Compound  Space group  Functional  Remark  Alloy formation enthalpy from the P$\bar{6}$2m parent compounds Hf$_{6}$GaSb$_{2}$ and Zr$_{6}$GaSb$_{2}$ [meV per atom]
Hf$_{2}$Zr$_{4}$GaSb$_{2}$  Amm2  rSCAN  doubtful: it includes the strain energy of another functional's geometry  -31.81
Hf$_{4}$Zr$_{2}$GaSb$_{2}$  Amm2  optB86b-vdW  doubtful: it includes the strain energy of another functional's geometry  -27.63